First-principles data

We ran rev-vdW-DF2 on BH2N(CH3)2 on W(110) and found that its shortest B–W bond length between adsorbate and surface is 2.30 Å, its shortest H–W bond length between adsorbate and surface is 1.94 Å, its shortest N–W bond length between adsorbate and surface is 2.27 Å, its B-H bond length of the adsorbed species is 1.30 Å, its B-N bond length of the adsorbed species is 1.52 Å and its N-C bond length of the adsorbed species is 1.48 Å.